DFT results

Calculations on a neutral Se vacancy (site 2 of 2) in Cd7S4Se2Te (R3m) (42-atom cell) with HSE06 hybrid DFT yield a calculated widest gap near the Fermi level of 0.774 eV and a calculated gap between filled and empty levels of 0.774 eV. Calculations on ZrVO4 (C2/m) with HSE06 hybrid DFT yield a calculated widest gap near the Fermi level of 3.038 eV, a calculated gap between filled and empty levels of 3.038 eV and a largest spin moment on one atom of 0.792 μB.